DFT results

The complex formed by Si at the Hf position and N at the O position in m-HfO$_{2}$ (charge +2, spin 1/2, on the O site with 3 Hf at a mean 2.08 Å, about C1 symmetry, nucleus: Hf with 6 O at 2.04 to 2.24 Å and 1 N at 2.22 Å, 2.22 Å from the atom with the most spin) was studied in DD-PBE0 on HSE06 geometries (remark: the isotropic part lacks core polarization), where its isotropic hyperfine coupling constant of ¹⁷⁷Hf equals -10.3 MHz and its axial part (A∥ − A$_{iso}$)/2 of the ¹⁷⁷Hf hyperfine tensor equals -0.60 MHz.